{"compound": "Si-site Ru at the commensurate MoSi2(110)/TaN(0001) heterointerface, with tetragonal MoSi2 and Ta-terminated TaN of WC type", "system": "Γ = 1/0.71 atoms/nm², 4:9 interface supercell, twisted by 0.1°, TaN lattice strained 2.8% and 2.5%", "method": "DFT (r2SCAN)", "remark": "not checked against measurements; an idealized interface, with no sites tried inside the TaN; may not be fully relaxed; the host has moments that may be an artifact; the conductor would break within itself first", "free-surface segregation energy from a substitutional site in bulk MoSi2 (negative if bound) (solute on the MoSi2 fracture surface) [eV]": -3.37}